vdW-DF2 gives rock-salt lead monoselenide [Fm-3m] (under biaxial strain of -1.2% in the (110) plane) a lowest optical-branch frequency at the BZ center (negative for an imaginary mode) of -25.52 cm-1.

r²SCAN gives tetragonal potassium magnesium zinc arsenide K2MgZnAs2 [P-4m2] a mean phonon thermal conductivity κph at a temperature of 300 K of 2.754 W/(m·K), a lattice thermal conductivity perpendicular to the c axis at room temperature of 3.488 W/(m·K), a lattice contribution to the c-axis thermal conductivity at room temperature of 1.286 W/(m·K) and an average lattice thermal conductivity of the isotopically pure crystal at room temperature of 2.794 W/(m·K).

PBEsol predicts that hexagonal HfTaCSb [P6_3mc] has a lowest optical-branch frequency at the BZ center (negative for an imaginary mode) of 67.36 cm-1, a ρph(300 K) in the ab plane of 20.97 μΩ-cm, a c-axis electron-phonon resistivity at room temperature of 25.91 μΩ-cm, an e-ph coupling constant of 0.289 and an electron MFP at room temperature of 11.10 nm.

r²SCAN gives AlBAs2 [P-4m2] (+1.6% uniaxial strain along [001]) a unit-cell parameter a of 3.644 Å, a unit-cell parameter c of 5.504 Å, a volumetric mass density of 4.264 g/cm3, an average distance from each atom to its closest neighbor of 2.227 Å, a smallest first-neighbour distance of boron of 2.166 Å and a d_max from B to its first coordination shell of 2.166 Å.